First-principles data

1. Fe$_{3}$Sn$_{6}$Ge [C2/m]: r2SCAN meta-GGA E$_{f}$ 0.23 eV per atom
2. Cs$_{3}$AuIn$_{6}$ [Pm$\bar{3}$m]: r2SCAN meta-GGA E$_{f}$ -0.21 eV per atom
3. Cu$_{5}$FeRh$_{6}$O$_{13}$ [P$\bar{6}$m2]: r²SCAN+U E$_{f}$ -0.96 eV per atom
4. La8Ti5Tc3O28 [R-3m]: r²SCAN+U E$_{f}$ -3.29 eV per atom
5. eta-AuSn$_{4}$ [Ccce], without spin polarization: r2SCAN meta-GGA E$_{f}$ 0.03 eV per atom; vs experimental value: AuSn4 (phase not stated): formation enthalpy -9.25 kcal/mol (298.15 K)
6. DyZr$_{3}$N$_{2}$ [P$\bar{3}$m1]: r2SCAN meta-GGA E$_{f}$ -1.29 eV per atom
7. Cs$_{2}$PtI$_{4}$Cl$_{2}$ [P4$_{2}$/mnm]: r2SCAN meta-GGA E$_{f}$ -1.14 eV per atom
8. NiGe$_{6}$ [R$\bar{3}$m]: r2SCAN meta-GGA E$_{f}$ 0.24 eV per atom
9. LiMn$_{6}$O$_{12}$ [P2/m]: HSE06 hybrid DFT E$_{f}$ -1.64 eV per atom
10. MnRh$_{3}$Sb$_{4}$ [Pmc2$_{1}$]: r²SCAN+rVV10 E$_{f}$ -0.43 eV per atom
11. La$_{2}$NbO$_{4}$ [I$\bar{4}$2m]: r2SCAN meta-GGA E$_{f}$ -2.85 eV per atom
12. AlN [Pm$\bar{3}$n]: r2SCAN meta-GGA E$_{f}$ -1.50 eV per atom; vs experimental value: AlN (P63mc): formation enthalpy -318 kJ/mol (298.15 K)
13. ZrTi$_{2}$N$_{4}$ [Cmcm]: r2SCAN meta-GGA E$_{f}$ -1.73 eV per atom
14. MoSbS$_{4}$ [P6$_{3}$/mmc]: r²SCAN+rVV10 E$_{f}$ -0.42 eV per atom
15. CoRhAs [Pnma]: r2SCAN meta-GGA E$_{f}$ -0.17 eV per atom
16. YZrMnB$_{6}$ [Pbam]: r2SCAN meta-GGA E$_{f}$ -0.79 eV per atom
17. CaRhAl [Cmcm]: r2SCAN meta-GGA E$_{f}$ -0.73 eV per atom
18. MnC6S [Amm2]: r²SCAN+rVV10 E$_{f}$ -0.15 eV per atom
19. Cu$_{2}$OF$_{2}$ [Fddd]: r²SCAN+rVV10 E$_{f}$ -1.34 eV per atom
20. BiTiSiO$_{5}$ [P4/nmm]: r²SCAN+U+rVV10 E$_{f}$ -2.38 eV per atom
21. BiSbTe$_{3}$ [P2$_{1}$/m]: r²SCAN+rVV10 E$_{f}$ -0.20 eV per atom
22. Sc2SnGe [Imma]: r2SCAN meta-GGA E$_{f}$ -0.72 eV per atom
23. BeGe$_{2}$P$_{2}$ [Pnna]: r²SCAN+rVV10 E$_{f}$ -0.20 eV per atom
24. Sc$_{4}$Mn$_{4}$Si$_{7}$ [I4/mmm]: r2SCAN meta-GGA E$_{f}$ -0.61 eV per atom
25. PtSn$_{4}$ [Ccce]: r2SCAN meta-GGA E$_{f}$ -0.22 eV per atom
26. CaCr$_{6}$Sn [I4/mmm]: r2SCAN meta-GGA E$_{f}$ 0.02 eV per atom
27. NaSrBe$_{2}$Ni$_{6}$ScAl$_{13}$O$_{36}$ [Pm]: r2SCAN meta-GGA E$_{f}$ -2.57 eV per atom
28. Y3Ni16P4Se14 [P-3], no spin: r²SCAN+rVV10 E$_{f}$ -0.68 eV per atom
29. TeSO [P1]: r²SCAN+rVV10 E$_{f}$ -0.55 eV per atom
30. Ni8LaSrB2 [P6/mmm]: r2SCAN meta-GGA E$_{f}$ -0.30 eV per atom
31. Zr$_{3}$TaMo$_{2}$B$_{2}$N$_{4}$ [Amm2]: r2SCAN meta-GGA E$_{f}$ -1.32 eV per atom
32. α-GaGeTe: vdW-DF3-opt2 E$_{f}$ -0.21 eV per atom